DD-RSH-CAM run on α-BeO, molybdenum incorporated on the beryllium sublattice finished: d_min(Mo–O), q = -3 = 2.09 angstrom, off-centre displacement of the Mo atom at charge -3 = 0.41 angstrom, d_min(Mo–O), q = -4 = 2.02 angstrom, off-centre displacement of the Mo atom at charge -4 = 0.20 angstrom
r²SCAN run on normal spinel MgAl2O4, molybdenum incorporated on the aluminum sublattice finished: d_min(Mo–O), q = +1 = 2.02 angstrom, off-centre displacement of the Mo atom at charge +1 = 0.00 angstrom, d_min(Mo–O), q = 0 = 2.10 angstrom, off-centre displacement of the Mo atom at charge 0 = 0.00 angstrom, d_min(Mo–O), q = -1 = 2.13 angstrom, off-centre displacement of the Mo atom at charge -1 = 0.00 angstrom
r²SCAN run on B-Nb2O5 (space group C2/c), molybdenum in an interstitial position (remark: the guest may have taken a host atom's site) finished: d_min(Mo–O), q = +5 = 1.80 angstrom
DD-RSH-CAM run on hafnon (HfSiO4), molybdenum incorporated on the hafnium sublattice finished: d_min(Mo–O), q = -1 = 2.09 angstrom, off-centre displacement of the Mo atom at charge -1 = 0.33 angstrom, d_min(Mo–O), q = -4 = 2.13 angstrom, off-centre displacement of the Mo atom at charge -4 = 0.66 angstrom
r²SCAN run on corundum-type Ga2O3, molybdenum incorporated on the gallium sublattice (remark: this charge state isn't settled) finished: d_min(Mo–O), q = 0 = 2.06 angstrom, off-centre displacement of the Mo atom at charge 0 = 0.05 angstrom
r²SCAN run on ZrO2 (space group Pca21), molybdenum in an interstitial position (remark: this charge state isn't settled) finished: d_min(Mo–O), q = 0 = 2.09 angstrom
DD-RSH-CAM run on cubic Dy2O3, molybdenum incorporated on the dysprosium sublattice, 8a site, CN = 6 (O), d_avg = 2.28 Å finished: d_min(Mo–O), q = +3 = 1.91 angstrom, off-centre displacement of the Mo atom at charge +3 = 0.00 angstrom, d_min(Mo–O), q = +2 = 1.98 angstrom, off-centre displacement of the Mo atom at charge +2 = 0.00 angstrom, d_min(Mo–O), q = +1 = 2.03 angstrom, off-centre displacement of the Mo atom at charge +1 = 0.00 angstrom